DFT results

When Si–N bond cleavage in Si(OH)3-N(SiH3)2 (a silicon nitride cluster model) by OH⁻ with N(CH3)4⁺ in aqueous solution (3 further explicit waters, etchant at 1 mol/L, its parts already together, associative path) is calculated with LC-ωPBE-D3(BJ)/SMD//B3LYP-D4 (remark: this method missed its lab check; ωB97M-V's Si-N barriers are far below those from measured etch rates), the Gibbs energy barrier at 25 °C (largest rise from the reactants or any minimum reached first) is 67.7 kJ/mol and the log10 of the Eyring rate per bond in s⁻¹ (25 °C, 1 mol/L of preassociated etchant) is 0.9.

We ran r2SCAN on r2SCAN+rVV10 geometries on a Si atom (bonded to 3 C and Cl) of intact adsorbed SiMe3Cl on F/a-Al2O3 at 7.2 F atoms nm⁻² (coverage 0.90 per nm²) (remark: one small patch, and a learned potential made the glass; the surface is metastable, as it has a lower form) and found that its Bader charge of Si (ground state) is 2.78 e, its Bader charge of Si (with the core hole, counting its charge) is 1.81 e and its adsorbate's gain of Bader electrons with the core hole (which overstates the charge transfer) is 0.07.